Computed values

ordered CdSe0.5Te0.5 [P3m1, trigonal] | optB88-vdW | enthalpy of formation: -0.5 eV/atom
TiPbP2O8 [C2/m, monoclinic] | r²SCAN | enthalpy of formation: -2.6 eV/atom
Ba4Mg3Li [P4/mmm] | rMS-RPBEl | enthalpy of formation: 0.0 eV/atom
K2NaHfOF5 [I4mm] | SCAN (remark: doubtful: it includes the strain energy of another functional's geometry) | enthalpy of formation: -3.4 eV/atom
WTa3As4 [Cm, monoclinic] | GGA-PBEsol | enthalpy of formation: -0.4 eV/atom
C2H6Cl5TaTe [Cmc21] | SevenNet-0+D3(BJ) (machine-learned potential) | enthalpy of formation: -0.7 eV/atom
ScSb2 [P4/nmm, tetragonal] | GGA-PBEsol | enthalpy of formation: -0.6 eV/atom
ZnLa3O [Pm-3m, cubic] | WC | enthalpy of formation: -1.3 eV/atom